{"compound": "Ba₂Ni₂Sn₂N", "space_group": "C2/m", "method": "r²SCAN", "ε_2^inter(3 eV)": 7.7, "ε_2^inter(5 eV)": 5.9}
{"compound": "Ba₂AuZnGe₂", "space_group": "P6̄m2", "method": "r²SCAN", "ε_2^inter(3 eV)": 6.5, "ε_2^inter(5 eV)": 7.2}
{"compound": "Tl₂O₃", "space_group": "R3̄c", "method": "r²SCAN", "ε_2^inter(0.5 eV)": 1.6, "ε_2^inter(0.75 eV)": 1.9, "ε_2^inter(1 eV)": 2.7, "ε_2^inter(1.25 eV)": 3.1, "ε_2^inter(1.5 eV)": 3.0, "ε_2^inter(2 eV)": 3.0}
{"compound": "La4Mg3Co", "space_group": "P4/mmm", "method": "r²SCAN", "ε_2^inter(3 eV)": 9.8, "ε_2^inter(5 eV)": 4.2}
{"compound": "ScHf₂Zn₂", "space_group": "Cmcm", "method": "r²SCAN", "ε_2^inter(3 eV)": 15, "ε_2^inter(5 eV)": 6.3}
{"compound": "InTe₂", "space_group": "C2/m", "method": "r2SCAN+rVV10", "ε_2^inter(0.5 eV)": 2.0, "ε_2^inter(0.75 eV)": 7.7, "ε_2^inter(1 eV)": 8.2, "ε_2^inter(1.25 eV)": 14, "ε_2^inter(1.5 eV)": 11, "ε_2^inter(2 eV)": 12}
{"compound": "ordered In₁.₅Ga₃.₅Sn", "space_group": "P2/m", "method": "r²SCAN", "ε_2^inter(3 eV)": 8.8, "ε_2^inter(5 eV)": 2.1}
{"compound": "Mo₂NiRh₆", "space_group": "C2/m", "method": "r²SCAN", "ε_2^inter(3 eV)": 26, "ε_2^inter(5 eV)": 6.3}
{"compound": "ThIrGa", "space_group": "P-62m", "method": "r²SCAN", "ε_2^inter(3 eV)": 17, "ε_2^inter(5 eV)": 15}
{"compound": "La₂Rh₃Al₉", "space_group": "Cmcm", "method": "r²SCAN", "ε_2^inter(3 eV)": 19, "ε_2^inter(5 eV)": 10}
{"compound": "Ti2SeS3", "space_group": "R-3m", "method": "r2SCAN+rVV10", "ε_2^inter(3 eV)": 4.0, "ε_2^inter(5 eV)": 8.7}
{"compound": "Y₃Sc", "space_group": "P6̄m2", "method": "r²SCAN", "ε_2^inter(0.5 eV)": 28, "ε_2^inter(0.75 eV)": 29, "ε_2^inter(1 eV)": 28, "ε_2^inter(1.25 eV)": 24, "ε_2^inter(1.5 eV)": 22, "ε_2^inter(2 eV)": 20}
{"compound": "HoIr₃B₂", "space_group": "P6/mmm", "method": "r²SCAN", "ε_2^inter(0.5 eV)": 56, "ε_2^inter(0.75 eV)": 41, "ε_2^inter(1 eV)": 24, "ε_2^inter(1.25 eV)": 21, "ε_2^inter(1.5 eV)": 19, "ε_2^inter(2 eV)": 18}
{"compound": "Ba2MgIn7", "space_group": "P-4m2", "method": "r²SCAN", "ε_2^inter(0.5 eV)": 38, "ε_2^inter(0.75 eV)": 26, "ε_2^inter(1 eV)": 29, "ε_2^inter(1.25 eV)": 25, "ε_2^inter(1.5 eV)": 27, "ε_2^inter(2 eV)": 23}
{"compound": "La₂Al₃Si₄", "space_group": "Cmce", "method": "r²SCAN", "ε_2^inter(0.5 eV)": 47, "ε_2^inter(0.75 eV)": 44, "ε_2^inter(1 eV)": 44, "ε_2^inter(1.25 eV)": 44, "ε_2^inter(1.5 eV)": 40, "ε_2^inter(2 eV)": 34}
{"compound": "BaMgCuSn₂", "space_group": "I4̄m2", "method": "r²SCAN", "ε_2^inter(3 eV)": 12, "ε_2^inter(5 eV)": 6.0}
{"compound": "Ba₂Mg₃Zn₄", "space_group": "Cmce", "method": "r²SCAN", "ε_2^inter(0.5 eV)": 108, "ε_2^inter(0.75 eV)": 76, "ε_2^inter(1 eV)": 47, "ε_2^inter(1.25 eV)": 30, "ε_2^inter(1.5 eV)": 24, "ε_2^inter(2 eV)": 13}
{"compound": "Mg₂ZrNbN₄", "space_group": "P2/m", "method": "r²SCAN", "ε_2^inter(3 eV)": 9.3, "ε_2^inter(5 eV)": 3.4}
{"compound": "MgHf₂Mo", "space_group": "P4/mmm", "method": "r²SCAN", "ε_2^inter(0.5 eV)": 64, "ε_2^inter(0.75 eV)": 30, "ε_2^inter(1 eV)": 17, "ε_2^inter(1.25 eV)": 21, "ε_2^inter(1.5 eV)": 28, "ε_2^inter(2 eV)": 19}
{"compound": "Ti₆InSb", "space_group": "Pm3̄", "method": "r²SCAN", "ε_2^inter(3 eV)": 12, "ε_2^inter(5 eV)": 8.0}
{"compound": "Nb₂MoSe₆", "space_group": "C2/m", "method": "r2SCAN+rVV10", "ε_2^inter(3 eV)": 7.4, "ε_2^inter(5 eV)": 13}
{"compound": "La₂PtSn₂", "space_group": "C2/m", "method": "r²SCAN", "ε_2^inter(3 eV)": 13, "ε_2^inter(5 eV)": 9.1}
{"compound": "LaYMg₂Ag₄", "space_group": "R3̄m", "method": "r²SCAN", "ε_2^inter(0.5 eV)": 49, "ε_2^inter(0.75 eV)": 24, "ε_2^inter(1 eV)": 19, "ε_2^inter(1.25 eV)": 16, "ε_2^inter(1.5 eV)": 16, "ε_2^inter(2 eV)": 11}
{"compound": "YbH₂P₂O₇", "space_group": "C2/c", "method": "r²SCAN", "ε_2^inter(0.5 eV)": 0.12, "ε_2^inter(0.75 eV)": 0.07, "ε_2^inter(1 eV)": 0.05, "ε_2^inter(1.25 eV)": 0.05, "ε_2^inter(1.5 eV)": 0.05, "ε_2^inter(2 eV)": 0.09}
{"compound": "Sr₂RhCu₃As₄", "space_group": "P4̄m2", "method": "r²SCAN", "ε_2^inter(0.5 eV)": 94, "ε_2^inter(0.75 eV)": 52, "ε_2^inter(1 eV)": 29, "ε_2^inter(1.25 eV)": 15, "ε_2^inter(1.5 eV)": 9.7, "ε_2^inter(2 eV)": 8.4}
{"compound": "CaPd₆Al₁₂", "space_group": "R3̄m", "method": "r²SCAN", "ε_2^inter(0.5 eV)": 52, "ε_2^inter(0.75 eV)": 39, "ε_2^inter(1 eV)": 43, "ε_2^inter(1.25 eV)": 32, "ε_2^inter(1.5 eV)": 29, "ε_2^inter(2 eV)": 32}
{"compound": "Cr₂B", "space_group": "Pnma", "method": "r²SCAN", "ε_2^inter(0.5 eV)": 82, "ε_2^inter(0.75 eV)": 61, "ε_2^inter(1 eV)": 41, "ε_2^inter(1.25 eV)": 31, "ε_2^inter(1.5 eV)": 28, "ε_2^inter(2 eV)": 25}
{"compound": "TiTaW3", "space_group": "Cm", "method": "r²SCAN", "ε_2^inter(3 eV)": 18, "ε_2^inter(5 eV)": 20}
{"compound": "SrYNi₂In₄", "space_group": "Amm2", "method": "r²SCAN", "ε_2^inter(0.5 eV)": 60, "ε_2^inter(0.75 eV)": 38, "ε_2^inter(1 eV)": 29, "ε_2^inter(1.25 eV)": 21, "ε_2^inter(1.5 eV)": 20, "ε_2^inter(2 eV)": 18}
{"compound": "La₄Mg₃Ir₂", "space_group": "P2/m", "method": "r²SCAN", "ε_2^inter(0.5 eV)": 83, "ε_2^inter(0.75 eV)": 52, "ε_2^inter(1 eV)": 36, "ε_2^inter(1.25 eV)": 25, "ε_2^inter(1.5 eV)": 19, "ε_2^inter(2 eV)": 18}
{"compound": "Zr₅NiSb₃", "space_group": "P6₃/mcm", "method": "r²SCAN", "ε_2^inter(0.5 eV)": 55, "ε_2^inter(0.75 eV)": 41, "ε_2^inter(1 eV)": 31, "ε_2^inter(1.25 eV)": 25, "ε_2^inter(1.5 eV)": 20, "ε_2^inter(2 eV)": 19}
{"compound": "Ti2TaPt5", "space_group": "Ibam", "method": "r²SCAN", "ε_2^inter(0.5 eV)": 55, "ε_2^inter(0.75 eV)": 46, "ε_2^inter(1 eV)": 37, "ε_2^inter(1.25 eV)": 29, "ε_2^inter(1.5 eV)": 25, "ε_2^inter(2 eV)": 23}